First-principles data

Crystal & Symmetry & Functional & Energy of formation [eV per atom] \\
\hline
Au1 Br3 Cs2 Rb2 & Cmmm & PET-MAD-S 1.6+D3(BJ) (machine-learned potential) & -1.7 \\
Mg2 Mo1 Pt3 & P4/mmm & hybrid DFT (HSE06) & -0.7 \\
Ge2 P3 Sb1 Zn2 & C2 & DFT-PBEsol & -0.1 \\
Ac1 Br1 S1 & P4/nmm & DFT-PBEsol & -2.3 \\